DFT results

With DFT-r2SCAN, we obtain for Pr2FeAlN4 (P2_1/m, No. 11) (remark: 4f moments left out) a maximum local magnetic moment of 3.32 μ_B, a volume magnetization μ_0M of 0.00 T and an energy of the lowest non-ferromagnetic order relative to the ferromagnetic state of -76 meV per magnetic atom.